Simulation summary

Calculations on the third intermediate in the aqueous cleavage of the Si-N bond of Si(OSiH3)(NH2)2-NHSiH3 (a cluster model of silicon oxynitride) by H2F3⁻ (3 further explicit waters, etchant at 1 mol/L, associative path; at this point: adduct) with B3LYP-D4/C-PCM yield a length of the Si–N bond to the leaving group of 1.789 Å.

With DFT-PBEsol, we obtain for the band of the rock of CH3 bonded to N (the highest in wavenumber of 3 such; one mode per cell) at the reacting site after the step SiMe3(NMe2) → SiMe3* + NMe2* on pristine W(110) slab (slab model with a cell area of 1.1 nm²) (remark: not checked against measurements; the product may have lower forms) a per-cell infrared absorption intensity for light polarized normal to the surface of 3.7 km/mol.

With PBEsol on HSE06 geometries, we obtain for a Si dangling bond (backed by two Si and one O) with P in place of the Si (charge -2; 0.4 Å into the Si from the interface; nearest its centre are P at 0.0 Å, Si at 2.2 Å and Si at 2.2 Å) in a stack of HfO₂ film on the Si(001) substrate (remark: atoms' shifts narrowly missed their lab check; one small model of the interface; includes a wider rearrangement of the stack) a defect-induced chemical shift of the silicon 2p binding energy (initial state, one atom, lower-valued of 2 environments at 2.2 Å from the defect centre) of -0.20 eV, a defect-induced initial-state Si 2p binding-energy shift for one atom 2.2 Å from the defect center (higher-valued of 2 site types at that distance) of -0.14 eV, an O 1s ΔBE due to the defect (initial state, single atom, r = 3.4 Å from the defect centre) of -1.65 eV, a defect-induced chemical shift of the oxygen 1s binding energy (initial state, one atom, lower-valued of 2 environments at 3.6 Å from the defect centre) of -0.45 eV, a defect-induced initial-state O 1s binding-energy shift for one atom 3.6 Å from the defect center (higher-valued of 2 site types at that distance) of -0.26 eV and an initial-state ΔBE(Si 2p) due to the defect (avg. of 2 atoms, lower ΔBE of 2 site types 3.7 Å from defect center) of -0.51 eV.

Calculations on Mn3 cluster adsorbed on clean GaAs(110) with r2SCAN+rVV10 (remark: this method missed its lab check; reactions weren't searched for, so a lower one may exist) yield an energy of the surface-bond-breaking configuration relative to the lowest-energy intact configuration of -0.63 eV.

Calculations on gaseous YI2 (name: yttrium diiodide) with G0W0@ωB97X-D3(BJ)//ωB97X-D3(BJ) (remark: not checked against measurements) yield a vertical ionization energy from occupied level 7 (counted from the HOMO, degenerate levels as one) of 33.5 eV and a vertical ionization energy from occupied level 8 (counted from the HOMO, degenerate levels as one) of 33.9 eV.

Calculations on 5-atom Pd nucleus on a Rh(111) substrate (adsorbed without reacting with the surface) with RPBE (remark: the same calculation in r2SCAN+rVV10 missed its lab check) yield an energy of the heaped or upright form relative to the flat-lying form of 0.83 eV.

With r2SCAN molecular dynamics, we obtain for the recoil ejection of AlF from the surface of fluorinated α-Al2O3(1-102), with 8.2 terminal F and 8.2 bridging F per nm² (kick along the outward normal to the group AlF as a whole, which has 3 Al-O and 2 Al-F bonds to the surface and whose Al lies 1.57 Å below the highest atom, 1.22 nm² cell at 0 K, one trajectory after a recoil of 15.79 eV) a Δz of AlF at 58.6 fs of 3.55 Å, a Δz of AlF at 70.55 fs of 4.07 Å, a Δz of AlF at 83.02 fs of 4.58 Å and a Δz of AlF at 95.68 fs of 5.08 Å.

With DFT-r2SCAN, we obtain for an In atom (bonded to 6 O; 3.75 Å from the defect) at an O vacancy with one H 2.7 Å away (charge -1; as H on metal; the missing O was bonded to 2 In and 1 Zn; the metals nearest to the vacant site are Zn at 1.7 Å, In at 1.7 Å, In at 2.3 Å, Zn at 3.2 Å and In at 3.3 Å) in amorphous InGaZnO₄ with a low mass density of 5.53 g cm⁻³ (remark: such values missed their lab check, which had only other elements; a learned potential made the glass; metals trap two of the electrons, and in HSE06 such forms are almost never as stable as charge +1) a ¹¹⁵In NMR quadrupolar coupling parameter C_Q of 224 MHz and an asymmetry η_Q of the quadrupole coupling tensor of 0.76.

Calculations on an O atom (bonded to 1 Ga and 2 Zn; to 2 Ga and 2 Zn without the defect; 2.45 Å from the defect) at an O vacancy (charge 0; the missing O was bonded to 2 Ga and 2 Zn; nearest metals Zn at 1.6 Å, Zn at 1.6 Å, Ga at 1.9 Å, Ga at 2.5 Å and Ga at 3.5 Å) in amorphous oxide of Ga and Zn in the atomic ratio 2:1 with HSE06 on r2SCAN geometries (remark: such values missed their lab check; a learned potential made the glass) yield a ¹⁷O quadrupolar coupling constant C_Q of 3.20 MHz.

Calculations on a C atom (in a molecule with no bond to the surface; bonded to H, C and N; one of 2 alike) of intact adsorbed imidazole on amorphous SiO2 with 4.1 OH per nm² (coverage 0.69 per nm²) with r2SCAN ΔSCF on r2SCAN+rVV10 geometries (remark: not checked against measurements; one small patch, and a learned potential made the glass; the surface is metastable, as it has a lower form) yield a core-level C 1s binding-energy shift (relative to C bonded to H, C and N in gaseous imidazole, a mean over 2 such atoms) of -0.28 eV, an initial-state part of the C 1s shift (relative to C bonded to H, C and N in gaseous imidazole, a mean over 2 such atoms) of 0.48 eV and a final-state (screening) part of the C 1s shift (relative to C bonded to H, C and N in gaseous imidazole, a mean over 2 such atoms) of -0.76 eV.

Calculations on V_O defect in the interface region of a-La₂O₃ on a-SiO₂ (site in the amorphous La₂O₃ film, 3.1 Å off interface 1, CN = 4 (La)) with TASK (remark: one site in one model; a charge may be bound only by the small cell; the same calculation in HSE06 missed its lab check) yield an effective electron correlation energy, U_eff, of the defect in charge state 0 of 0.29 eV.

With r2SCAN+rVV10//rev-vdW-DF2, we obtain for adsorbed CHCHCCH splitting into adsorbed CHCCH and CH on tetragonal MoSi₂(110) with Mo/Si termination (remark: not checked against measurements) an energy of reaction with all species adsorbed separately of -0.57 eV.